EuBi2O4Br (space group P4/mmm), neutral Bi vacancy, 32-atom cell by hybrid DFT (HSE06) → density of states within about 0.4 eV of the Fermi energy 0.207 states/eV per atom, degree of spin polarisation around EF 49.37 %, total spin magnetic moment of the cell 21.05 Bohr magnetons, largest on-site spin moment 5.946 Bohr magnetons